Simulation summary

AlB5P6 [Pm, no. 6]
functional: HSEsol
calculated minimum direct energy gap: 1.222 eV

CdHgBe3Se5 [Imm2, no. 44]
functional: GLLB-SC
calculated band gap E_g: 2.11 eV

GeSe, freestanding sheet, uniaxial strain of +2.4% parallel to the shortest primitive vector
functional: GGA-PBEsol
cell parameter a: 4.033 Å
b-axis lattice constant: 3.994 Å
avg. NN distance r_NN: 2.500 Å
out-of-plane distance between the outermost atoms: 2.651 Å
shortest Ge nearest-neighbour distance: 2.500 Å
first-shell Ge bond distance (max.): 2.996 Å

LiV2O5 [Pnma]
functional: r2SCAN meta-GGA
formation energy from the elements: -2.63 eV atom⁻¹